DFT results

formula & symmetry & system & functional & remark & m$_e$* [m_0] \\
\hline
spinel CdY$_2$Se$_4$ & - & under +1.5% shear between [110] and [001] & PBEsol & - & 0.14 \\
Sr$_2$Ca$_2$As$_2$O & Cmm2 & - & PBEsol & - & 0.26 \\
Ca$_2$TiSnO$_6$ & P4/mmm & - & LDA & doubtful & 1.63 \\
magnesium monoxide & Fm$\bar{3}$m & - & PBE+D3(BJ) & - & 0.35 \\